Calculated properties

We ran r2SCAN on Mo at the (10$\bar{1}$1)[1$\bar{2}$10] symmetric tilt grain boundary of hcp Ru (substituting on the most open Ru site, one solute atom per 0.66 nm²) (remark: this method missed its lab check) and found that its segregation energy relative to a substitutional site in bulk Ru (negative = favorable segregation) is -0.23 eV.